{"compound": "a-Al₂O₃ with an OH site density of 7.2 sites/nm²", "system": "reaction [C2H3O2]* + MoF6 → F* + [C2H3O2]MoF5* at a full inhibitor layer of acetic acid (bound by AcOH + OH* → C2H3O2* + H2O; 5.4 per nm²), less one molecule per cell,, 1.11 nm² cell, gas at 10 Pa", "method": "transition-state theory on HSE06-D3(BJ)//r²SCAN+rVV10", "remark": "not checked against measurements; from a constrained structure, not a true saddle; one patch of a glass that a learned potential made; the reference layer relaxed to a lower form; the slab has a lower form; with estimated vibrations", "log10 of the rate constant of the reaction from the adsorbed state in s⁻¹ (400 °C)": 4.4}
{"compound": "NH₂/NH₃-terminated AlN(0001), with NH₂ on 3/4 and NH₃ on 1/4 of the topmost Al atoms", "system": "reaction N-H* + Ru(C6H6)(chd) → N-Ru(C6H6)(chd·H)* (Ru(C6H6)(chd) = (benzene)(1,3-cyclohexadiene)ruthenium), 1.00 nm² cell, gas at 10 Pa", "method": "transition-state theory on optB88-vdW//r²SCAN+rVV10", "remark": "r2SCAN+rVV10 missed its lab check on sticking probabilities; a lower path may exist; the polar slab has an unscreened field", "log10 of the rate constant of the reaction from the adsorbed state in s⁻¹ (250 °C)": -9.6}
{"compound": "a-SiO₂ with an OH site density of 4.1 sites/nm²", "system": "reaction BuCCH → C6H10(HO)* (in which the surface's Si-O bond parts, with what it took from the surface in brackets; BuCCH = 1-hexyne), 1.45 nm² cell, gas at 10 Pa", "method": "transition-state theory on HSE06-D3(BJ)//r²SCAN+rVV10", "remark": "r2SCAN+rVV10 missed its lab check on sticking probabilities; one patch of a glass that a learned potential made; the slab has a lower form; with estimated vibrations", "log10 of the rate constant of the reaction from the adsorbed state in s⁻¹ (250 °C)": -11.5}
{"compound": "a-HfO₂ with an OH site density of 6.7 sites/nm²", "system": "reaction O-H* + HfCp2Me2 → O-Hf(C5H5)Me2* + CpH (HfCp2Me2 = bis(cyclopentadienyl)dimethylhafnium) at a full inhibitor layer of aniline (bound by aniline + OH* → C6H6N* + H2O; 4.2 per nm²), less one molecule per cell,, 1.19 nm² cell, gas at 10 Pa", "method": "transition-state theory on ωB97M-V//r²SCAN+rVV10", "remark": "not checked against measurements; a surface atom is drawn up, over an unknown barrier; an unconfirmed saddle; one patch of a glass that a learned potential made; with estimated vibrations", "log10 of the rate constant of the reaction from the adsorbed state in s⁻¹ (250 °C)": -16.7}